zinc-blende-structure ZnS(110), clean, etch step NF3(g) → F (on 1 Zn) + NF2 (on 1 S) (NF3 breaking its N-F bond), 1.22 nm² surface cell | RPBE//r2SCAN+rVV10 (remark: not checked against measurements) | barrier height measured from the adsorbed state 0.41 eV | TS energy relative to separated reactants 0.64 eV | reverse activation energy 0.34 eV | overall energy barrier (largest energy rise from any state to any later state) 0.64 eV
cubic silicon (Si) in Fd-3m, #227, S on Si's site at the perfect 60° dislocation, Burgers vector 1/2⟨110⟩, line along ⟨110⟩, glide plane (111), core structure: glide set, with a 5/7 ring and its core atoms paired along the line, one defect per 15.4 Å of line | HSE06 on r2SCAN geometries (remark: the same calculation in r2SCAN missed its lab check) | segregation energy from the bulk (charge state +1) to the dislocation core (charge state 0), Fermi level at mid-gap, sign chosen so that positive means attraction 1.74 eV | segregation energy to the dislocation for charge state 0, sign chosen so that positive means attraction 2.09 eV
zinc oxide (ZnO), molybdenum at the zinc position, charge +2, spin 1, about C3v symmetry, nucleus: O with 4 Zn at 1.92 to 1.99 Å, 4.35 Å from the atom with the most spin, mean of 6 alike | DD-PBE0 on HSE06 geometries | isotropic hyperfine interaction with the oxygen-17 nucleus -1.00 MHz | ¹⁷O dipolar hyperfine coupling T (A∥ = a_iso + 2T) -0.26 MHz | oxygen-17 quadrupole coupling constant (QCC) -0.57 MHz | local spin population from Voronoi analysis 0.002 electrons
germanium (Ge), substitutional mercury, charge state 0, total spin S = 1, near-C₃ᵥ symmetry, experimental lattice constants | DD-PBE0 on HSE06 geometries (remark: the ground state is unsure; probably depends on the cell's size; sensitive to the k-mesh) | total spin population on the Ge atoms 1.84 electrons | total spin population on the Hg atoms 0.16 electrons
perovskite SrTiO3/SrHfO3 (001) superlattice, (2,2) stacking, σ = 0, Pmc2₁, pseudocubic setting, a ≤ b | r2SCAN+rVV10 (remark: not checked against measurements; omits the quantum motion that keeps real SrTiO3 non-polar) | average Ti polar off-centering along a 0.123 Å | mean polar displacement Δ_Ti along b 0.123 Å | mean Ti polar displacement ⟨uc⟩ 0.000 Å
monoclinic hafnium oxide in P21/c, #14, tungsten–magnesium defect pair (W(Hf)–Mg(Hf)), charge +1, spin 1/2, about C1 symmetry, nucleus: O with 3 Hf at 2.03 to 2.14 Å, 2.79 Å from the atom with the most spin | DD-PBE0 on HSE06 geometries (remark: this charge is never the stable one) | isotropic hyperfine interaction with the oxygen-17 nucleus -6.93 MHz | ¹⁷O dipolar hyperfine coupling T (A∥ = a_iso + 2T) -7.06 MHz | oxygen-17 quadrupole coupling constant (QCC) -1.16 MHz | local spin population from Voronoi analysis 0.039 electrons
OH⁻ + N(CH3)4⁺ cleavage of the B-O bond, borosilicate glass cluster model B(OH)F-OSi(OH)3, in water, 3 additional explicit water molecules, 1 M preassociated etchant, associative pathway | ωB97M-V/SMD//B3LYP-D4 (remark: this method missed its lab check; the change with temperature is unreliable) | Gibbs free energy barrier at 80 °C (largest rise from the reactants or any preceding minimum) 56.1 kJ/mol | log10 of the per-bond transition state theory rate in s⁻¹ at 80 °C with 1 M preformed etchant complex 4.6
hexagonal IrAl3 in P63/mmc, #194, free-standing 0.83 nm thick (10-10) film, 7 atomic layers, symmetric Al termination | r2SCAN (remark: not checked against measurements) | formation energy per atom relative to the bulk compound at 0 K (chemical potential of excess atoms taken from aluminum metal) 0.356 eV/atom | surface energy per nominal area at 0 K (excess atoms referenced to Al metal) 1.55 J/m2
gallium nitride (GaN), manganese–indium defect pair (Mn(Ga)–In(Ga)), charge +2, spin 1, about C1 symmetry, nucleus: Ga with 4 N at 1.92 to 2.05 Å, 3.21 Å from the atom with the most spin | DD-PBE0 on HSE06 geometries | ⁶⁹Ga quadrupole coupling constant 31.5 MHz | local spin population from Voronoi analysis 0.008 electrons
α-cristobalite SiO2(101) with 4.9 single silanols per nm², band of the Si-O stretch of OH bonded to Si (mixed with the bend of OH bonded to Si; motion of the slab's own bonds; the lower in wavenumber of 2 such; one mode per cell) at the reacting site after the step O-HfCl3* + H2O2 → O-HfCl2(OOH)* + HCl (earlier: HfCl4 binds at O-H and loses Cl as HCl), 1.6 nm² cell | rev-vdW-DF2 (remark: not checked against measurements; the product may have lower forms) | IIR per cell (E ⊥ surface) 89 km/mol
rock-salt MgO with 4 Ga for Mg and 2 Mg vacancies in 16 formula units, lowest arrangement found, stress-free, space group C2/m | r2SCAN+rVV10 (remark: not checked against measurements) | average bond length at the Mg sites 2.087 Å | minimum bond length around Mg 1.968 Å | Mg effective coordination number 5.9 | maximum Mg displacement from the ideal position 0.13 Å | average bond length at the Ga sites 1.992 Å | minimum bond length around Ga 1.858 Å
acac⁻ loss channel Mn(OH)(acac) + e⁻ → Mn(OH) + acac⁻ for the isolated molecule, acac: acetylacetonato | r2SCAN-D4//ωB97X-D3(BJ) (remark: not checked against measurements) | thermochemical reaction threshold ΔE(0 K) 1.61 eV